Simulation summary

When the cadmium zinc oxide CdZn$_4$O$_5$ in No. 36 is calculated with r2SCAN meta-GGA, the density is 6.00 g/cm³, the energy above competing phases is 20 meV/atom and the cohesive energy is 3.66 eV/atom.